[TASK on r2SCAN geometries] cubic ZnS (F-43m) with Al on 3.12% of the Zn sites (8.0×10²⁰ cm⁻³), periodic array of neutral dopants, at the undoped r2SCAN lattice, no spin-orbit coupling (remark: the same calculation in HSE06 missed its lab check; the sampled k-points may miss some valleys): electron optical effective mass = 0.494 m_e, unscreened plasma frequency = 1.49 eV